DFT results

With GGA-PBEsol, we obtain for orthorhombic Rb$_2$Pd$_3$Se$_4$ (Fddd) a maximum first-shell Rb–neighbour separation r$_{max}$ of 4.207 Å.

Calculations on Br3 Cl3 Cs3 K1 Rb2 (Cmm2) (under biaxial strain of +1.2% in the (010) plane) with GGA-PBE yield a maximum first-shell Rb–neighbour separation r$_{max}$ of 4.387 Å and a strain perpendicular to the (010) plane of -1.000 %.

With GGA-PBE, we obtain for K3RbSeTe4 (Imm2) (-1.5% biaxial strain in the (001) plane, other dimensions held) (remark: doubtful) a maximum first-shell Rb–neighbour separation r$_{max}$ of 3.755 Å.

Calculations on orthorhombic RbAlO$_2$ (Pna2$_1$) (under biaxial strain of -2% in the (001) plane) with GGA-PBE yield a maximum first-shell Rb–neighbour separation r$_{max}$ of 3.055 Å and a strain perpendicular to the (001) plane of 1.957 %.